crystal; space group; system; theory; remark; result
Ni₈HfNb₁₅O₄₈; P1; -; r2SCAN+U; -; "ρ 5.80 g/cm^3; decomposition energy (negative if stable) 15 meV atom⁻¹"
Ca₄Ga₄Al₂O₁₂(O₂); Cm; -; HSE06 hybrid DFT; -; formation energy -2.52 eV per atom
Eu3Zn2Sb4; C2/m; -; r2SCAN+rVV10; -; formation energy -0.89 eV per atom
SrMnO₃; R3̄m; -; r2SCAN+U; -; formation energy -2.54 eV per atom
Ni₂V₄MoO₁₅; C2/m; -; r2SCAN+U+rVV10; -; mean atomic volume 11.2 A^3/atom
ScHf₄N₅; I4/m; -; r2SCAN meta-GGA; -; NH adsorption energy (r2SCAN) -0.32 eV
Mg8ZnSe9; P3m1; -; HSE06 hybrid DFT; -; bandgap calculated with spin–orbit coupling (SOC) 2.50 eV
Fe2PtGa; F-43m; -; r2SCAN meta-GGA; -; net magnetic moment μ 1.39 Bohr magnetons per atom
CuBeAlSiPN₅; C222₁; (111) slab; r2SCAN meta-GGA; may be polar; E_surf 2.38 J/m^2
Ca8Pa7TeF48; Fm-3m; -; DFT (PBEsol); -; formation energy -3.68 eV per atom
HfNi₅Pt₅ZnAl₈; I4̄; -; r2SCAN meta-GGA; -; K_0 187 GPa
Ir₂FeGa; Fm3̄m; (111) slab; r2SCAN meta-GGA; -; E_surf 2.32 J/m^2
Ca₂OS; R3̄m; -; HSEsol; -; mean atomic volume 17.6 A^3/atom
Nb₂Si₃As; Cmcm; (010) slab, slab: large; r2SCAN meta-GGA; -; "r2SCAN-calculated hydrogen adsorption energy ΔE_H 0.00 eV; CO adsorption energy (r2SCAN) -0.53 eV; atomic hydrogen adsorption energy minus CO adsorption energy from the r²SCAN meta-GGA 0.54 eV"
Ni₈Cu₃In₄Sn₄; Amm2; -; r2SCAN meta-GGA; -; formation energy -0.11 eV per atom
Ag₅CrF₈; P2₁/c; -; r2SCAN meta-GGA; the magnetic order is undecided; "maximum on-site magnetic moment 2.41 Bohr magnetons; magnetic polarization J 0.17 T; E(lowest non-FM order) − E(FM) 0.0 meV per magnetic atom"